First-principles data

With PBEsol, we obtain for Al₃P₂As (space group P4̄m2, no. 115) (remark: without LO-TO splitting) a highest zone-center phonon frequency of 461 cm⁻¹.

Calculations on Ti₄WRu₃ (space group I4/mmm, no. 139) with PBEsol yield a resistivity at 300 K of 19.4 μΩ cm.

Calculations on TaS₂ (space group R3̄m, no. 166) with OFR2 yield a density of states within about 0.2 eV of the Fermi level of 0.528 states/eV per atom and a mean Fermi velocity of 5.045 10⁵ m/s.

With r²SCAN-L, we obtain for ordered GaP₀.₅As₀.₃₇₅Sb₀.₁₂₅ (space group P3m1, no. 156) a formation energy of -0.38 eV per atom.

With HSE06, we obtain for Ca₃SeO₆ (space group R3̄, no. 148) a volume of 12.1 Å³ per atom.

Calculations on Nb₄Cu₃ (space group P6/mmm, no. 191) with PBEsol yield a resistivity at 300 K of 41.9 μΩ cm.

Calculations on VNi2Si2 (space group I4/mmm) with HSEsol (remark: without LO-TO splitting) yield a highest zone-center phonon frequency of 606 cm⁻¹.

With r²SCAN, we obtain for TiFeCoSi (space group I-4m2) a density of states within about 0.4 eV of the Fermi level of 0.419 states/eV per atom, a spin polarisation near the Fermi level of 88.21 % and a largest spin moment on one atom of 0.758 μB.

With optB88-vdW, we obtain for Si₂CSn (space group Fmm2, no. 42) a calculated band gap of 0.00 eV.

With HSE06, we obtain for Ga₃NAs₂ (space group P3m1, no. 156) (at 3 GPa) a calculated band gap of 0.00 eV.

With HSE06+D3(BJ), we obtain for GaCl (space group Cmcm, no. 63) (+0.8% uniaxial strain along [001]) (remark: doubtful: it relaxed to a cell whose proportions differ from the given one's by over 8%) a calculated smallest direct gap of 1.526 eV, an energy relative to the unstrained cell of 0.349 meV/atom and a uniaxial stress, positive in tension of 0.577 GPa.

With MACE-MPA-0 (machine-learned potential), we obtain for ZrNi₂Al (space group P6₃/mmc, no. 194) a volume of 14.7 Å³ per atom.

Calculations on SrGeSSe (space group P4/mmm, no. 123) with HSE06 yield a formation energy of -1.07 eV per atom.

With PBEsol, we obtain for Ba2Cd3Ag (space group R-3m) a volume of 27.8 Å³ per atom.

Calculations on TaMnIrAl (space group F4̄3m, no. 216) (+1.5% uniaxial strain along [111]) with r²SCAN yield a lowest optical phonon at the zone centre (negative if imaginary) of 167.2 cm⁻¹.

With TASK, we obtain for CaMgC₃ (space group Pmn2₁, no. 31) a mean electron effective mass of 0.58 electron masses.